## the aqueous cleavage of the In-N bond of InCl2(H2O)-NHIn(OH)2(H2O) (a cluster model of InN) by OH⁻, 3 further explicit waters, etchant at 1 mol/L, hydrolysis
PBE0-D3(BJ)/SMD//B3LYP-D4 results
remark: this method missed its lab check; includes the metal's uptake of water; the metal may hold too few waters; forms with a further bridge, which can be much lower, were left out
ΔG(separated reactants → reactant complex) at 25 °C: -42.0 kJ/mol
ΔG‡ (In–N cleavage, 25 °C, vs. separated reactants): 12.8 kJ/mol
relative free energy of the product complex (PC) at 25 °C, with the sum of the isolated reactants set to zero: -50.4 kJ/mol

## amorphous Ga-Zn oxide (Ga:Zn = 5:1), Ga atom (bonded to 4 O; 2.31 Å from the defect) at an O vacancy (charge +2; the missing O was bonded to 3 Ga; nearest metals Ga at 1.9 Å, Ga at 2.2 Å, Ga at 2.3 Å, Ga at 3.0 Å and Ga at 3.5 Å)
r²SCAN results
remark: such values missed their lab check; a learned potential made the glass
gallium-71 quadrupolar coupling C_Q: 10.3 MHz
asymmetry parameter η of the electric field gradient tensor: 0.72